1. AlAs in F-43m, in biaxial tension in (111), equal strains in the plane, free along its normal: r²SCAN bond distance r_Al–As (bond with the largest elongation, ε_biaxial = 0%) 2.457 Å, bond distance r_Al–As (bond with the largest elongation, ε_biaxial = 0.8%) 2.470 Å, bond distance r_Al–As (bond with the largest elongation, ε_biaxial = 2%) 2.490 Å, bond distance r_Al–As (bond with the largest elongation, ε_biaxial = 4%) 2.526 Å, bond distance r_Al–As (bond with the largest elongation, ε_biaxial = 6%) 2.562 Å, bond distance r_Al–As (bond with the largest elongation, ε_biaxial = 8%) 2.601 Å